With r2SCAN+rVV10//rev-vdW-DF2, we obtain for orthorhombic Rh2Si(101) in Pnma (outer planes as cut: Rh/Rh/Rh/Si at depths of 0.0/0.2/0.4/0.7 Å, number 2 by rising energy of 2 such terminations, which differ deeper down, axes: 5.5 × 3.9 × 7.4 Å) (remark: not checked against measurements) a work function of 4.76 eV.
Calculations on SF6 precursor or reactant on a fluorinated α-Al2O3(0001) surface with 15.3 bridging fluorine atoms per nm² (undissociated, 0.73 molecules/nm²) with HSE06-D3//r2SCAN+rVV10 (remark: not checked against measurements) yield an adsorption energy (negative if bound) of -0.22 eV.
With PBEsol on r2SCAN+rVV10 geometries, we obtain for substitutional silicon at the Hf site in the 180° polarization domain wall lying on (010) in Pca2_1 Hf0.5Zr0.5O2 (with the tetragonal pattern kept and the polar layers in register, cations ordered in planes that alternate along c, at -2% biaxial strain across the polar axis, charge 0, defect at (0, 0, 0) of the non-polar parent's cell, one defect per 53 Å² of wall) (remark: not checked against measurements) a size of its energy difference between the two domains of 0.005 eV.
With RPBE//rev-vdW-DF2, we obtain for the elementary step SiH* → H* + Si* on O/Mo(110) (O precoverage 10.7 nm⁻²) (supercell area of 1.12 nm²) (remark: the layer has a lower arrangement that the search missed; the barrier may be far too high, as the path may not begin at the reactant's lowest pose; the layer rearranges into a higher form than its reference, and a lower one may exist; the saddle is mainly another motion than the bond's breaking) an activation barrier from the adsorbed reactant of 0.64 eV and an energy of the transition state less that on the clean surface, both relative to the gas of 0.79 eV.
With r2SCAN+rVV10, we obtain for the reaction Si (second layer) + Ge (top layer) → Si (top layer) + Ge (second layer) (direct exchange between the top two layers; the two bonded atoms swap places directly, with no adatom or vacancy to help) on clean Ge(001)-2×1 (2.56 nm² cell) (remark: not checked against measurements) a reaction energy of 0.31 eV and a reaction energy (to the product, at the best site found) of 0.18 eV.
With PBEsol + a Boltzmann size-effect model, we obtain for Ta in Im-3m (averaged over orientations, single crystal with fully diffuse surfaces) (remark: not checked against measurements) a square-wire resistivity at 295 K (5 nm wide) of 20.1 μΩ cm, a square-wire resistivity at 295 K (10 nm wide) of 15.9 μΩ cm, a square-wire resistivity at 295 K (20 nm wide) of 13.9 μΩ cm and a square-wire resistivity at 295 K (50 nm wide) of 12.8 μΩ cm.
Calculations on substitutional Mg on the Zn site in monoclinic IGZO in P2/m (cation-ordered structure, lowest-energy configuration for each charge state) with DD-r2SCAN (remark: not checked against measurements) yield a relaxation volume (charge 0) of -0.6 Å³, a slope of the formation energy with tensile biaxial strain in the (001) plane (charge 0) of -11 meV/% and a slope of the formation energy with tensile strain under uniaxial stress along [100] (charge 0) of -6 meV/%.
Calculations on the V_Ti–O complex in hexagonal titanium diboride in P6/mmm with PBEsol on rescaled r2SCAN geometries (remark: not checked against measurements) yield a log10 of the vacancies per host atom needed to trap half of the O (100 °C) of -30.2, a log10 of the vacancies per host atom needed to trap half of the O (400 °C) of -17.3 and a log10 of the vacancies per host atom needed to trap half of the O (800 °C) of -11.3.
Calculations on tetragonal (P42/nmc) HfO2 (clamped to the polar phase's (011) plane at +3% biaxial strain, in its own lowest orientation) with HSE06 on r2SCAN+rVV10 geometries (remark: not checked against measurements; the tetragonal cell is distorted, and is tetragonal only on average) yield a calculated band gap of 5.82 eV.
With rev-vdW-DF2, we obtain for a 6-atom In cluster on α-cristobalite SiO2(101) with 4.9 single silanols per nm² (unreacted with the surface) (remark: the same calculation in r2SCAN+rVV10 missed its lab check; the flat form isn't level) an energy of the heaped or upright form less the flat-lying form of -0.15 eV.
With harmonic transition-state theory on r2SCAN+rVV10//rev-vdW-DF2, we obtain for the reaction Ni(Cp)* → Ni(cyclo[CCHCHCHCH])* + H* on Ni/Si-terminated NiSi(010) (axes b < a < c) (remark: the same calculation in rev-vdW-DF2 missed its lab check on barriers) a log10 of the forward rate constant in s⁻¹ (200 °C) of -0.4, a log10 of the forward rate constant in s⁻¹ (300 °C) of 2.0, a log10 of the forward rate constant in s⁻¹ (400 °C) of 3.7 and a log10 of the backward rate constant in s⁻¹ (300 °C, per site at unit coverages) of 2.0.
With optB88-vdW//rev-vdW-DF2, we obtain for splitting of surface-bound RuO(acac) into RuO* and acac* at Ru(10-15) (acac: acetylacetonate) (remark: the same calculation in rev-vdW-DF2 missed its lab check) an activation barrier from the adsorbed reactant of 0.90 eV.